Computed values

AlP (space group F-43m) doped with 7.6×10²⁰ cm⁻³ Zn occupying 3.12% of the Al sublattice, periodically repeated neutral dopants, lattice constants fixed at the undoped r2SCAN values, no SOC by HSE06 on r2SCAN geometries (remark: not checked against measurements) → Fermi level below the valence band edge (undoped host with as many holes in jellium) 0.139 eV
interstitial Rh in organosilicate glass (SiCOH) with CH2 making up a quarter of the inter-silicon bridges, averaged over cells with only the lowest-energy site of each counted by PBEsol on r2SCAN geometries (remark: not checked against measurements; the glass is a bond-switching model; this method may prefer other sites) → transition level above valence band (+2/+1) 0.10 eV, transition level above valence band (+1/0) 1.49 eV
a shorted capacitor of polar (Pca21) Hf0.5Zr0.5O2 (111) between Pt(111) electrodes, 6 cation planes thick, ordered alloy, fcc Pt strained to fit the film, abrupt single-domain model, polarization counted from cubic fluorite, with Nb in place of all the outermost cations and 1/2 O added for each outermost cation at its top interface, polarized away from the top interface by r2SCAN+rVV10 (remark: the same calculation in HSE06 missed its lab check; an electrode reconstructed) → electron barrier (interface that the polarization points away from) 1.92 eV, electron barrier (interface that the polarization points toward) 2.41 eV, hole barrier (interface that the polarization points away from) 2.63 eV, hole barrier (interface that the polarization points toward) 2.14 eV
exit-channel complex of the gas-phase RhH2Cl + AlH3 → RhH3 + AlH2Cl ligand exchange, multiplicity: singlet by ωB97X-D3(BJ) → Al-Cl distance (bond that the reaction forms) 2.11 Å, Al-Cl Mayer bond order (bond that the reaction forms) 1.14
(101) surface of α-cristobalite SiO2 with 4.9 Q³ silanols/nm², band of the torsion of OH bonded to Hf (one mode per cell) at the reacting site before the step Hf-O-H* + Zr(NMe2)4 → Hf-O-Zr(NMe2)3* + HNMe2 (earlier: HfCl4 binds at O-H and loses Cl as HCl, then H2O replaces the grafted group's Cl with OH, releasing HCl (three times)), computational cell 1.6 nm² in area by r2SCAN+rVV10 (remark: less sure, as it couples to atoms that were held) → share of the named motion in the band 76 %
O-site Cl dopant in amorphous InGaZnO (In/Ga/Zn = 3/1/1) by HISS (remark: a learned potential made the glass; not checked against measurements) → standard deviation over sites of the reaction energy of filling the O vacancy (from ½Cl2, charge 0 when empty and +1 when filled, Fermi level at the conduction band minimum) 0.59 eV
Mo2C in Pbcn, interstitial S, most stable site, S takes a site of C and pushes that atom out, S next to 6 Mo, host C displaced off the lattice sites by r²SCAN → vibrational energy ħω of S in the fixed host (lowest of three modes) 41 meV, vibrational energy ħω of S in the fixed host (middle of three modes) 50 meV, vibrational energy ħω of S in the fixed host (highest of three modes) 55 meV
MoP in P-6m2, Ta in solid solution, chemical potentials bounded by the elemental phases or spontaneous vacancy formation, competing compounds not considered by PBEsol on r2SCAN geometries (remark: not checked against measurements) → equilibrium activation energy of diffusion as an interstitial, from its most stable site (Mo-rich) 8.67 eV, equilibrium activation energy of diffusion as an interstitial, from its most stable site (P-rich) 10.19 eV
GaAs(001)-c(4×4)α, otherwise clean, reaction AsH3(g) + Cl* → AsH2* + HCl(g) (exchange with a surface group; the molecule's H atom bonds to the surface group's Cl atom, and the rest of the molecule stays on the surface) at a surface Ga atom, H on a neighbouring As, middle dimer of its block, 1.28 nm² cell by rev-vdW-DF2//r2SCAN+rVV10 (remark: not checked against measurements) → adsorption energy before reaction (negative if bound) -0.54 eV, reaction energy (from the separated reactants to the separated products) 0.41 eV, reaction energy (from the separated reactants to the adsorbed products, before desorption) 0.58 eV
loss of one H atom from adsorbed CH2CHC to the Ir(100) surface, leaving CHCHC* and H* by rev-vdW-DF2 → C-H distance in the transition state (breaking bond) 1.41 Å, magnitude of the transition state's imaginary frequency (rigid slab) 604 cm-1, net Bader charge on the adsorbate in the transition state -0.37 e, zero-point correction to the forward barrier -0.12 eV
cubic diamond (C), substitutional Nb impurity, charge 0, spin 1/2, about D2d symmetry, nucleus: C with 4 C at 1.49 to 1.56 Å, 2.6 Å from the atom with the most spin, mean of 8 alike by HSE → isotropic ¹³C hyperfine coupling a 35.7 MHz, axial ¹³C hyperfine coupling b (A∥ = a + 2b) 1.86 MHz, net spin on the atom (in its Voronoi cell) 0.017 electrons, net s spin on the atom (in its PAW sphere) 0.005 electrons, net p spin on the atom (in its PAW sphere) 0.008 electrons
h-BN in P63/mmc, B on N's site next to interstitial H, at the measured lattice, charge 0, spin 1/2, about Cs symmetry, nucleus: B with 2 N at 1.43 to 1.44 Å and 1 B at 1.59 Å, 1.59 Å from the atom with the most spin, mean of 2 alike by HSE (remark: in a test radical the isotropic part was over 25% off the all-electron value) → principal ¹¹B hyperfine value (smallest in size) -7.85 MHz, principal ¹¹B hyperfine value (middle in size) -17.8 MHz, principal ¹¹B hyperfine value (largest in size) -20.0 MHz, core-polarization part of the isotropic ¹¹B hyperfine coupling -0.49 MHz
silyl-transfer reaction CoCl2 + Si2H6 → Co(SiH3)Cl + SiH3Cl in the gas phase by transition-state theory with Eckart tunneling on r2SCAN-D4//ωB97X-D3(BJ) (remark: not checked against measurements) → log10 of the rate constant in cm³ molecule⁻¹ s⁻¹ (100 °C, high-pressure limit) -19.9, log10 of the rate constant in cm³ molecule⁻¹ s⁻¹ (200 °C, high-pressure limit) -18.5, log10 of the rate constant in cm³ molecule⁻¹ s⁻¹ (300 °C, high-pressure limit) -17.6, log10 of the rate constant in cm³ molecule⁻¹ s⁻¹ (400 °C, high-pressure limit) -16.9
amorphous In-Ga oxide (In:Ga = 1:5), In atom (neighbours O at 2.01, 2.13, 2.14, 2.16 and 2.23 Å; nearest metal In at 3.15 Å), defect-free, quenched sample 5 by HSE06 ΔSCF on r2SCAN geometries (remark: not checked against measurements; a learned potential made the glass) → core-level In 3d binding-energy shift (relative to its element's mean in the defect-free film) 0.10 eV
BF3 adsorbed on bare InP(110), coverage 0.68 per nm², intact by RPBE-D3//r2SCAN+rVV10 (remark: the same calculation in r2SCAN+rVV10 missed its lab check) → adsorption energy (negative if bound) -0.58 eV
amorphous In-Ga oxide (In:Ga = 1:2), O atom (bonded to 3 Ga; 2.88 Å from the defect) at an O vacancy with one H 4.3 Å away (charge +1; as H on metal; the missing O was bonded to 1 In and 2 Ga; the metals nearest to the vacant site are Ga at 1.9 Å, In at 2.0 Å, Ga at 2.3 Å, In at 2.9 Å and Ga at 3.5 Å) by r²SCAN (remark: such values missed their lab check; a learned potential made the glass) → quadrupole coupling C_Q of ¹⁷O 4.86 MHz, field-gradient asymmetry η 0.29
hexagonal GaN, Li atom occupying a Ga lattice site adjacent to a P atom occupying a N lattice site, most stable configuration of each charge state by r²SCAN (remark: not checked against measurements) → relaxation volume (charge -2, Fermi level at the valence band top) 13.5 Å³, relaxation volume (charge -2, Fermi level at the conduction band bottom) 2.0 Å³, slope of the formation energy with tensile biaxial strain in the (001) plane (charge -2, Fermi level at the valence band top) -218 meV/%, slope of the formation energy with tensile strain under uniaxial stress along [100] (charge -2, Fermi level at the valence band top) -74 meV/%
substrate-free HfO2 film 12 cation layers thick, cut parallel to the (110) plane of the tetragonal P42/nmc crystal, pristine surface, indexed using lattice parameters 3.6, 3.6 and 5.2 Å by r2SCAN+rVV10 (remark: not checked against measurements; it may have no barrier to the lower form; only metastable) → polar displacement of the cations relative to the anions in the film's middle (in-plane magnitude) 0.061 Å, polar displacement of the cations relative to the anions in the film's middle (out-of-plane magnitude) 0.000 Å
amorphous In-Zn mixed oxide with a molar In-to-Zn ratio of 1:3, In atom (bonded to 6 O; to 4 O without the defect; 2.59 Å from the defect) at interstitial H (charge +1; as a hydroxyl; nearest metals Zn at 2.3 Å, Zn at 2.5 Å, In at 2.6 Å, In at 2.9 Å and Zn at 2.9 Å) by HSE06 on r2SCAN geometries (remark: such values missed their lab check, which had only other elements; a learned potential made the glass; includes a lasting rearrangement of the glass) → quadrupole coupling C_Q of ¹¹⁵In -250 MHz
Ge–Ge bond rupture on HF2⁻ attack in aqueous medium (germanium represented by the cluster GeH2(GeH3)–GeH3), 1 extra explicit H2O, 1 M etchant, direct path, no adduct by r2SCAN-D4/SMD//B3LYP-D4 (remark: this method missed its lab check; with so few waters the separated reactants lie too high, so the etchant seems too reactive) → Gibbs energy of the reactant complex relative to the separated reactants (25 °C) 30.2 kJ/mol, Gibbs energy of the transition state relative to the separated reactants (2 Ge-F bonds form, Ge-Ge breaks and H transfer, 25 °C) 143.8 kJ/mol, Gibbs energy of the product complex relative to the separated reactants (25 °C) 43.5 kJ/mol
gaseous Se(OEt), name: ethoxoselenium by G0W0@ωB97X-D3(BJ)//ωB97X-D3(BJ) (remark: not checked against measurements) → binding energy of occupied level 7 (counted from the highest, with levels of like energy grouped) 12.4 eV, binding energy of occupied level 8 (counted from the highest, with levels of like energy grouped) 14.0 eV, binding energy of occupied level 9 (counted from the highest, with levels of like energy grouped) 14.8 eV, binding energy of occupied level 10 (counted from the highest, with levels of like energy grouped) 15.1 eV, binding energy of occupied level 11 (counted from the highest, with levels of like energy grouped) 16.1 eV, binding energy of occupied level 12 (counted from the highest, with levels of like energy grouped) 16.3 eV
YF3(010) carrying one additional YF3 formula unit, reaction Y(acac)3* → Y(acac)3(g) at the added Y atom (originally bonded to 6 F), periodic surface cell, 1.66 nm² in area by ωB97M-V//r2SCAN+rVV10 (remark: not checked against measurements) → desorption energy of the etch product 2.47 eV
InAl3As4 in P-43m, Au atom occupying an Al lattice site, ordered structure, atoms exchanged with the bulk elements by rev-vdW-DF2 with HSE06 band edges (remark: not checked against measurements) → formation energy with Fermi level in mid gap 2.37 eV, most stable charge with Fermi level in mid gap -1 e
hydroxylated α-Al2O3(0001), with 15.3 bridging OH per nm², O atom (in a molecule with no bond to the surface; bonded to C; one of 2 alike) of intact adsorbed CoCp(CO)2, coverage 0.73 per nm² by r2SCAN+rVV10 → bond length O-C 1.15 Å, height above the adsorbate-free surface's top heavy atom 2.8 Å
V2N in P-31m, Fe on V's site by r²SCAN (remark: not checked against measurements) → solution energy (against bulk Fe and bulk V) 1.83 eV
InAs (F-43m) with Mn on 3.12% of the In sites (5.6×10²⁰ cm⁻³), periodic array of neutral dopants, at the undoped r2SCAN+rVV10 lattice, no spin-orbit coupling by TASK on r2SCAN geometries (remark: not checked against measurements) → Fermi level below the valence band edge 0.143 eV, Fermi level below the conduction band edge 0.860 eV
SiClCH2CHCH2 adsorbed on Ni/Si-terminated NiSi(010) (axes b < a < c) by rev-vdW-DF2 → shortest bond from adsorbate C to surface Si 1.93 Å, shortest bond from adsorbate Si to surface Ni 2.32 Å, shortest bond from adsorbate Si to surface Si 2.43 Å, longest C-C bond length within the adsorbate 1.54 Å, C-Si bond length within the adsorbate 1.93 Å, Si-Cl bond length within the adsorbate 2.11 Å
amorphous indium gallium zinc oxide with an atomic ratio of In:Ga:Zn = 1:1:4, In atom (bonded to 5 O; 3.83 Å from the defect) at an O vacancy with one H 3.6 Å away (charge -1; as H on metal; the missing O was bonded to 2 In and 2 Zn; the metals nearest to the vacant site are In at 1.8 Å, In at 2.1 Å, Zn at 2.3 Å, Zn at 2.4 Å and In at 3.5 Å) by r²SCAN (remark: such values missed their lab check, which had only other elements; a learned potential made the glass; it may ionize in a larger cell; metals trap two of the electrons, and in HSE06 such forms are almost never as stable as charge +1) → quadrupole coupling C_Q of ¹¹⁵In -200 MHz, field-gradient asymmetry η 0.27
HfZrO4 in Pc, C atom occupying an O lattice site adjacent to a Sc atom occupying a Hf lattice site, polar orthorhombic phase, Hf and Zr in alternate (001) planes, charge +2, spin 1/2, on the O site with 1 Hf and 2 Zr at a mean 2.11 Å, about C1 symmetry, nucleus: Zr with 7 O at 2.09 to 2.26 Å, 3.21 Å from the atom with the most spin by HSE (remark: the isotropic part is numerically unsure by about 3 MHz; the isotropic part lacks core polarization) → principal ⁹¹Zr hyperfine value (smallest in size) -14.2 MHz, principal ⁹¹Zr hyperfine value (middle in size) -14.4 MHz, principal ⁹¹Zr hyperfine value (largest in size) -20.5 MHz
ScAl7N8 in Cm, Ar interstitial defect, ordered alloy by r2SCAN with HSE06 band edges (remark: the carriers may be the host's own; a lower state may be missing; a charge may not be stable; not converged with the cell's size; such peaks were too low in GaN) → emission peak if radiative (electron capture at charge +1) 2.41 eV
surface step Si3H8* → SiH3SiH2* + SiH3* on Si-terminated C54-TiSi2(111) with a preadsorbed CH3CH(CH3)O coverage of 4.4 nm⁻², slab area 1.36 × 10⁻¹⁴ cm² per cell by harmonic transition-state theory on rev-vdW-DF2 (remark: this method missed its lab check on clean surfaces' barriers; the surface itself rearranges; the layer rearranges into a higher form than its reference, and a lower one may exist; an adsorbed state may be short-lived; the layer has a lower arrangement that the search missed; the saddle has no imaginary mode on a rigid slab; counts from the reactant's rearranged layer; the top may be too high, as its layer is in a higher form than the reactant's; the search may have missed a lower arrangement of the layer) → log10 of the backward rate constant in s⁻¹ (300 °C, per site at unit coverages) 1.0
amorphous indium gallium zinc oxide with an atomic ratio of In:Ga:Zn = 3:1:2, Ga atom (neighbours O at 1.94, 1.95, 1.99 and 2.01 Å; H at 1.65 Å; nearest metal Ga at 2.97 Å; 1.65 Å from the defect) at an O vacancy holding one H (charge 0; as H on metal; the missing O was bonded to 2 In and 1 Ga; nearest metals Ga at 1.8 Å, In at 2.4 Å, In at 2.5 Å, Ga at 3.1 Å and Zn at 3.2 Å) by HSE06 on r2SCAN geometries (remark: not checked against measurements; a learned potential made the glass; it may ionize in a larger cell; this method's Ga and In couplings were 30 to 70% too small in two measured radicals; the isotropic part lacks core polarization; this form is never the stable one in HSE06) → isotropic ⁶⁹Ga hyperfine coupling 229 MHz, principal ⁶⁹Ga hyperfine value (smallest in size) 214 MHz, principal ⁶⁹Ga hyperfine value (middle in size) 215 MHz, principal ⁶⁹Ga hyperfine value (largest in size) 256 MHz